Calculated properties

r2SCAN+rVV10 predicts that Nb2NiSe2S4 (C2/m) has a volume of 19.8 Å³ per atom.
r2SCAN predicts that NaAgZnCl4 (Imma) has a formation energy of -1.37 eV per atom.
r2SCAN predicts that Pt4ZnSi3 (Pm) has an electrons per atom (filled shells, Pt 5d) of 9.0, a band centre from the Fermi level (filled shells, Pt 5d) of -4.39 eV, an electrons per atom (filled shells, Zn 3d) of 10, a band centre from the Fermi level (filled shells, Zn 3d) of -7.35 eV, an electrons per atom (filled shells, Si 3p) of 2.8 and a band centre from the Fermi level (filled shells, Si 3p) of -4.78 eV.
r2SCAN predicts that Ba2SrIn3 (Cmmm) has a resistivity times mean free path along worst axis of 39.2 ×10⁻¹⁶ Ω m².
r2SCAN predicts that Sr2Cu2O5 (Pbam) has an electrons per atom (filled shells, Cu 3d) of 9.0, a band centre from the Fermi level (filled shells, Cu 3d) of -3.06 eV, an electrons per atom (filled shells, O 2p) of 5.1 and a band centre from the Fermi level (filled shells, O 2p) of -2.30 eV.
r2SCAN predicts that Ti6IrPt (Pm-3) has an elastic constant (C11) of 278 GPa, an elastic constant (C12) of 117 GPa and an elastic constant (C44) of 47.2 GPa.
r2SCAN+rVV10 predicts that Rb2Sn2SeS2 (C2/m) has an electron mass (at 4° from a) of 0.67 m_e, an electron mass (along b) of 0.96 m_e and an electron mass (at 4° from the normal to the ab plane) of 2.4 m_e.
r2SCAN+rVV10 predicts that AsTe (Fm-3m) has an interband ε2 (3 eV) of 2.0 and an interband ε2 (5 eV) of 0.35.
r2SCAN gives ordered Cu3Ga0.25Al0.75 (P4/mmm) an electrons per atom (filled shells, Al 3p) of 2.7 and a band centre from the Fermi level (filled shells, Al 3p) of -4.14 eV.
r2SCAN+rVV10 gives C20H14N2O (P-1) a mean Bader charge (C) of 0.09 e, a mean Bader charge (H) of 0.07 e, a mean Bader charge (O) of -1.18 e and a mean Bader charge (N) of -0.77 e.
r2SCAN+rVV10 predicts that Sb2Po2Se (R-3m) has a permittivity at 633 nm (ε1) of -1.3 and a permittivity at 633 nm (ε2) of 63.
r2SCAN gives LaIr2Al2 (P4/nmm) a bulk modulus of 139 GPa.
r2SCAN+U+rVV10 predicts that Cs2TlTiBr6 (P-1) has a magnetic moment of 0.10 μB per atom.
r2SCAN+U shifted to the HSE06 gap predicts that SrMnO3 (C2/c) has a refractive index at 589 nm (perpendicular to the bc plane) of 2.12, a refractive index at 589 nm (along b) of 2.14 and a refractive index at 589 nm (along c) of 2.44.
r2SCAN gives Ag2ZnAl3 (P63/mmc) an absorption of a small sphere in water (400 to 700 nm) of 6.7 μm²/μm³ and an absorption of a small sphere in water (700 to 1350 nm) of 1.9 μm²/μm³.
r2SCAN gives Y4CoPd (C2/c) a states at the Fermi level of 0.67 per eV per atom.
r2SCAN predicts that TaVRu2Sb2 (Pm) has an electron effective mass of 0.55 electron masses.
r2SCAN gives Sc3Pd2Zn4 (C2/m) a resistivity times mean free path along worst axis of 30.7 ×10⁻¹⁶ Ω m².
r2SCAN predicts that Pd2OF2 (I41/amd) has a nearest neighbours (Pd–O) of 1.99 Å and a nearest neighbours (Pd–F) of 2.03 Å.
r2SCAN+rVV10 gives EuSn2P2 (R-3m) a volume of 24.9 Å³ per atom.
r2SCAN gives Ca2SnSbN (P4/mmm) a states at Fermi level with spin-orbit coupling of 0.21 per eV per atom.
r2SCAN+rVV10 shifted to the HSE06 gap gives BaCuScTeSe2 (Cmcm) a refractive index at long wavelengths of 2.80, an electronic permittivity of 7.84, a refractive index at 589 nm of 3.34, a birefringence at long wavelengths of 0.244, a birefringence at 589 nm of 0.607 and an onset of direct absorption at 1 per μm of 2.03 eV.
r2SCAN gives Sc2CrMn3 (P63/mmc) a mean Bader basin volume (Sc) of 12.4 Å³, a mean Bader basin volume (Cr) of 19.6 Å³ and a mean Bader basin volume (Mn) of 19.8 Å³.
r2SCAN predicts that Sc4Pd2CuAl (R-3m) has a reflectance (450 nm) of 34 %, a reflectance (550 nm) of 37 %, a reflectance (633 nm) of 45 % and a reflectance (650 nm) of 46 %.
r2SCAN+rVV10 predicts that KYTe2 (R-3m) has an elastic constant (C11) of 64.1 GPa, an elastic constant (C12) of 16.9 GPa, an elastic constant (C13) of 19.8 GPa, an elastic constant (C33) of 49.5 GPa, an elastic constant (C44) of 23.0 GPa and an elastic constant (C14) of 9.4 GPa.
r2SCAN gives Mg4Rh5Ge (P4/mmm) a plasma frequency of 5.23 eV, a rms Fermi velocity of 6.83 ×10⁵ m/s, a resistivity times mean free path of 12.7 ×10⁻¹⁶ Ω m², a lowest plasma frequency of 3.70 eV, a highest plasma frequency of 5.85 eV and a resistivity times mean free path along best axis of 10.0 ×10⁻¹⁶ Ω m².
r2SCAN gives Ru-99 Mossbauer data on Ca2ZrRuO6 (P21/c) an isomer shift against Ru metal (Ru) of -0.26 mm/s, a quadrupole coupling (Ru) of 1.30 mm/s, a field gradient Vzz (Ru) of 16.8 ×10²¹ V/m² and a field gradient's asymmetry (Ru) of 0.36.
r2SCAN gives TiPt3 (P63/mmc) an absorption of a small sphere in water (400 to 700 nm) of 7.0 μm²/μm³ and an absorption of a small sphere in water (700 to 1350 nm) of 2.3 μm²/μm³.
r2SCAN predicts that NaLi2TlBr6 (R3) has a r2SCAN gap without the coupling of 1.96 eV.
r2SCAN+U predicts that FeInF3 (I4/mcm) has a hole mass (along c) of 45 m_e.
r2SCAN gives Mg4Pd3Ag (R-3m) an elastic constant (C11) of 156 GPa, an elastic constant (C12) of 71.6 GPa, an elastic constant (C13) of 55.7 GPa, an elastic constant (C33) of 170 GPa, an elastic constant (C44) of 27.3 GPa and an elastic constant (C14) of -21.0 GPa.
r2SCAN+U predicts that quadruple perovskite HoCu3Mn4O12 has a bulk modulus of 222 GPa.